Calculated properties

Formula, System, Functional, Remark, Result
α-cristobalite SiO2 cut along the (101) plane and hydroxylated to 4.9 Q³ Si–OH groups per nm², "etch step (*O)3SiCl + HF(g) → (*O)2SiClF + *OH (HF breaking the Si-O back bond), 1.63 nm² supercell", transition-state theory on HSE06-D3(BJ)//r2SCAN+rVV10 with a ωB97M-V cluster correction, r2SCAN+rVV10 missed its lab check on barriers, log base 10 of the number of barrier crossings per second per open site from the gas at 25 °C and 1 Torr -15.1; log base 10 of the number of barrier crossings per second per open site from the gas at 250 °C and 1 Torr -7.6; log base 10 of the number of barrier crossings per second per open site from the gas at 600 °C and 1 Torr -3.6; log10(k/s⁻¹) for barrier crossing from the adsorbed state at 25 °C -14.5; log10(k/s⁻¹) for barrier crossing from the adsorbed state at 250 °C -3.0; log10(k/s⁻¹) for barrier crossing from the adsorbed state at 600 °C 3.1
gas-phase abstraction reaction of SiH2Cl2 with SiH3 to give SiH2Cl and SiH3Cl, -, ωB97M-V//ωB97X-D3(BJ), this method missed its lab check on activation energies, enthalpy of the doublet transition state relative to the separated reactants at 298 K 72.5 kJ mol⁻¹
adsorbate-free amorphous Al2O3, "reaction AlCl3* + NH3(g) → AlCl3(NH3)* at a top Al atom (originally bonded to 3 O), surface unit cell of 1.11 nm²", rev-vdW-DF2//r2SCAN+rVV10, not checked against measurements; a state may be metastable; one patch of a glass that a learned potential made, ligand-uptake reaction energy -1.20 eV
amorphous phase of HfO2, "one H2O molecule, lowest-energy site in one cell, centered 2.45 Å from the nearest atom of the pristine glass, shortest contact H–O 1.56 Å", r2SCAN on r2SCAN+rVV10 geometries, "not checked against measurements; a learned potential made the glass; for the intact gas, which may also react with the glass", incorporation energy relative to the isolated gas species (negative if bound) -1.03 eV